Crystal & Symmetry & Case & Theory & Result \\
\hline
rhombohedral Ga2Hg3Ag12Mg3 & R32, no. 155 & wavelength: 633, thickness: 10 & DFT-PBEsol & spectrally averaged (400–700 nm) volume-normalised absorption of a small nanosphere in water 12.3 μm² per μm³; spectrally averaged (700–1350 nm) volume-normalised absorption of a small nanosphere in water 2.3 μm² per μm³; average interband ε2 from 800 to 2500 nm 72.7 \\
tetragonal Cu2Pd & I4/mmm, no. 139 & wavelength: 850, thickness: 10 & DFT-PBEsol & spectrally averaged (400–700 nm) volume-normalised absorption of a small nanosphere in water 20.6 μm² per μm³; spectrally averaged (700–1350 nm) volume-normalised absorption of a small nanosphere in water 4.3 μm² per μm³; average interband ε2 from 800 to 2500 nm 27.3 \\
tetragonal Pd7Mo5Mg8 & P4/mmm, no. 123 & wavelength: 633, thickness: 10 & DFT-PBEsol & spectrally averaged (400–700 nm) volume-normalised absorption of a small nanosphere in water 18.0 μm² per μm³; spectrally averaged (700–1350 nm) volume-normalised absorption of a small nanosphere in water 3.9 μm² per μm³; average interband ε2 from 800 to 2500 nm 44.1 \\
WTe2 & Pmn21 & - & r²SCAN+rVV10 & spectrally averaged (400–700 nm) volume-normalised absorption of a small nanosphere in water 6.6 μm² per μm³ \\